electron-impact ion-pair formation from gas-phase GeOBr giving GeBr⁺ and O⁻ was studied in PBE0-D3(BJ)//ωB97X-D3(BJ) (remark: not checked against measurements), where its thermodynamic threshold energy at 0 K equals 9.98 eV.
Ge_Hf in monoclinic HfZrO4 (Pc, No. 7) (polar orthorhombic phase, Hf and Zr in alternate (001) planes, charge -1, spin 1/2, about C1 symmetry, nucleus: Ge with 3 O at 1.85 to 1.93 Å, part of the defect and with the most spin) was studied in PBEsol on HSE06 geometries (remark: this charge is never the stable one), where its net spin within the atom's Voronoi cell equals 0.415 electrons.
Within r²SCAN, F_O in tetragonal ZrSiO4 (I41/amd, No. 141) is found to have a dNN(F–Si) at q = 0 of 1.66 Å and a distance of the F atom from the lattice site, charge 0 of 0.16 Å.
Within rev-vdW-DF2, CH3C(CH3)NC on the mixed nickel/silicon-terminated NiSi (111) surface is found to have a minimum adsorbate–surface C–Si distance of 1.87 Å, a minimum adsorbate–surface C–Ni distance of 2.10 Å, a minimum adsorbate–surface N–Si distance of 1.89 Å, a d_max(C-N) within the adsorbate of 1.45 Å and a C–C bond length in the adsorbate of 1.49 Å.
Within transition-state theory on r2SCAN+rVV10, the etch step (*Si)(*SiH)2Si(OH) + H2O(g) + H2O(g) → (*Si)(*SiH)Si(OH)2 + *SiH2 + H2O(g) (H2O breaking the Si-Si chain bond, with a second H2O as the proton's relay) on slab of Si(110) whose top-layer atoms are each capped with one H (1.25 nm² surface cell) (remark: this method missed its lab check on barriers; a lower path may exist) is found to have a log10 of the forward rate constant (s⁻¹) at 25 °C, starting from the adsorbed reactant of -25.6, a log10 of the forward rate constant (s⁻¹) at 250 °C, starting from the adsorbed reactant of -10.0 and a log10 of the forward rate constant (s⁻¹) at 600 °C, starting from the adsorbed reactant of -1.7.
Within r²SCAN, an O atom (bonded to 4 In; 3.49 Å from the defect) at an O vacancy (charge +2; the missing O was bonded to 3 In and 1 Zn; nearest metals Zn at 1.9 Å, In at 2.3 Å, In at 2.4 Å, In at 2.6 Å and In at 3.4 Å) in amorphous oxide with a metal composition of In:Ga:Zn = 3:1:2 (remark: such values missed their lab check; a learned potential made the glass; includes a lasting rearrangement of the glass) is found to have a ¹⁷O C_Q of -1.24 MHz and an electric-field-gradient (EFG) asymmetry η of 0.66.
An O atom (bonded to 3 In and 1 Zn; 2.99 Å from the defect) at interstitial H (charge +1; as a hydroxyl; nearest metals Zn at 2.3 Å, Zn at 2.6 Å, In at 2.6 Å, In at 2.6 Å and Ga at 2.8 Å) in amorphous oxide with a metal composition of In:Ga:Zn = 5:1:3 was studied in r²SCAN (remark: not checked against measurements; a learned potential made the glass; without the cell's charged background, about 0.2 eV higher per unit of positive charge; with the core hole its sign may differ), where its O 1s binding energy shift in the initial-state approximation, relative to the O mean in the pristine film equals -0.04 eV and its initial-state O 1s core-level binding energy shift relative to the same atom in the defect-free structure equals -0.12 eV.
interstitial O2 in a-InGaZnO with In:Ga:Zn = 4:1:1 (mean over sites next to voids) was studied in r²SCAN (remark: a learned potential made the glass; not checked against measurements, and a related check on crystals missed), where its effective correlation energy U_eff equals 0.16 eV.
Within HSE, a nearest-neighbor V_O–V_O pair in monoclinic HfO2 (charge +1, spin 1/2, on the O site with 4 Hf at a mean 2.20 Å and the O site with 3 Hf at a mean 2.08 Å, about C1 symmetry, nucleus: Hf with 5 O at 2.03 to 2.23 Å, 3.43 Å from the atom with the most spin) (remark: hardly checked against measurements for such a metal; the orbital term is left out, and may be large; the isotropic part lacks core polarization) is found to have a ¹⁷⁷Hf HFC principal value Aii (lowest in magnitude) of 2.01 MHz, a hafnium-177 hyperfine interaction tensor eigenvalue with the middle absolute value of -20.0 MHz and a ¹⁷⁷Hf A-tensor eigenvalue of largest magnitude of -27.4 MHz.
A nearest-neighbor P_Si–V_C pair in 4H-SiC (P63mc, No. 186) (4H polytype, charge +2, spin 1/2, on the quasi-cubic site of C and the quasi-cubic site of Si, about C3v symmetry, nucleus: C with 4 Si at 1.87 to 1.89 Å, 4.34 Å from the atom with the most spin, mean of 6 alike) was studied in PBEsol on HSE06 geometries, where its carbon-13 contact hyperfine coupling equals 2.72 MHz, its ¹³C anisotropic hyperfine parameter b (A∥ = a + 2b) equals 0.75 MHz and its net spin within the atom's Voronoi cell equals 0.007 electrons.
Within PBEsol + Landauer transport, B occupying Si sites at the (101) twin plane in C54 TiSi2 (solute loading 2.49 atoms nm⁻², a the shortest axis, c the longest) (remark: the same calculation in r2SCAN missed its lab check on pure metals' clean boundaries; may not be converged) is found to have an added area-specific resistance vs. the undoped boundary of -0.041 fΩ m², a resistance-area product of 0.929 fΩ m², an average reflection probability R of 37.4 % and a G/A (Landauer) of 0.4026 ×10¹⁵ S/m².
the gas-phase dissociative ionization e⁻ + HiPr-amd → CH3CHNHC(CH3)NCH(CH3)2⁺ + CH3 + 2 e⁻ (parent molecule: N,N'-diisopropylacetamidine) was studied in PBE0-D3(BJ)//ωB97X-D3(BJ), where its thermodynamic threshold energy at 0 K equals 8.93 eV.
Within HSE06 on r2SCAN geometries, an O atom (bonded to 3 Ga; 3.82 Å from the defect) at an O vacancy (charge +2; the missing O was bonded to 3 Ga; nearest metals Ga at 2.5 Å, Ga at 2.6 Å, Ga at 2.8 Å, Zn at 3.5 Å and Ga at 3.6 Å) in amorphous oxide with a metal composition of In:Ga:Zn = 1:2:1 (remark: such values missed their lab check; a learned potential made the glass; includes a lasting rearrangement of the glass) is found to have a ¹⁷O C_Q of 6.11 MHz.
Within rev-vdW-DF2, gallium substituted for one aluminum atom 5.5 Å beneath the aluminum-terminated (110) surface of gamma TiAl (Miller indices refer to the four-atom cell) is found to have a vertical position of Ga above the clean surface's outermost atoms of -5.55 Å, an off-site displacement of Ga of 0.00 Å, a distance between Ga and the closest Al atom of 2.81 Å, a distance between Ga and the closest Ti atom of 2.82 Å, a net Bader charge of Ga of -1.21 e and a largest shift in a host atom's position of 0.01 Å.
gaseous TaF5(OMe2) (name: (dimethyl ether)pentafluorotantalum) was studied in PBE0-D3(BJ)//ωB97X-D3(BJ) (remark: not checked against measurements), where its vertical IE equals 11.73 eV, its adiabatic ionization energy (AIE) with the cation as a loose complex of fragments equals 10.26 eV, its electron affinity (adiabatic) equals 0.36 eV and its first VDE of the corresponding monoanion equals 1.26 eV.
Within r2SCAN on PBEsol geometries, amorphous solid IrAl (quenched from the melt) (remark: a learned potential made the glass) is found to have a DOS at the Fermi level of 0.41 states/(eV atom) and an energy above the Pm-3m crystal of 0.426 eV/atom.
Within r2SCAN+rVV10//rev-vdW-DF2, MoO* → Mo* + O* on Si-terminated tetragonal MoSi2(112) (remark: this method puts whole depositions too far uphill) is found to have a ΔEr (each adsorbed species calculated separately) of 0.48 eV.
the gas-phase dissociative ionization e⁻ + GaMeEt → GaMe⁺ + C2H5 + 2 e⁻ was studied in CCSD(T)//ωB97X-D3(BJ) (remark: not checked against measurements), where its thermodynamic threshold energy at 0 K equals 9.07 eV.
the reaction SiBr4* → SiBr3* + Br* on Si-terminated tetragonal WSi2(112) was studied in rev-vdW-DF2 (remark: not checked against measurements), where its ΔEr (each adsorbed species calculated separately) equals -1.69 eV.
Within r2SCAN+rVV10, initially clean a-InGaZnO4 with substitutional S_O at an areal density of 0.9 nm⁻² (1.16 nm² surface cell) (remark: from a provisional projection; one patch of a glass that a learned potential made) is found to have a mean S-Zn ICOHP for added S bonded to 3 Zn of -2.63 eV and an average covalent bond order ICOBI between S and Zn for newly added S bonded to 3 Zn of 0.44.
The reaction O-H* + BCl3 → O-BCl2* + HCl on amorphous Al2O3 with 7.2 OH per nm² (1.11 nm² cell, gas at 10 Pa) was studied in transition-state theory on r2SCAN+rVV10 (remark: not checked against measurements; one patch of a glass that a learned potential made; other bonds change too; the slab has a lower form; with estimated vibrations), where its Ea for desorption of the gaseous product (Arrhenius, 250 °C) equals 0.47 eV, its base-10 logarithm of the Arrhenius A factor for release of the gaseous product from the surface, in s⁻¹, at 250 °C equals 15.4 and its log10 k_des (k_des in s⁻¹) for the gaseous product at 250 °C equals 10.8.
one Pd atom on free-standing graphene with a four-atom hole (one C and its three neighbours) (where it lands, in a periodic sheet of 68 atoms) was studied in r2SCAN+rVV10, where its vacuum level on the atom's side minus Fermi level equals 4.49 eV.
a 6-atom W cluster on bare β-Mo2N(001) (unreacted with the surface) was studied in r2SCAN+rVV10 (remark: this method missed its lab check; rests on an intact structure that is metastable against reacting with the surface; the slab's magnetism may be an artefact), where its energy of the heaped or upright form less the flat-lying form equals -0.23 eV.
Within r2SCAN+rVV10, monoclinic P21/c Hf0.5Zr0.5O2 co-doped with Gd (6.25%) and Ta (6.25%) on the cation sublattice (cell and ions relaxed to zero stress, single Hf14Zr14Gd2Ta2O64 SQS cell) is found to have a crystal density of 8.147 g/cm³ and an effective polar phonon frequency of 339 cm⁻¹.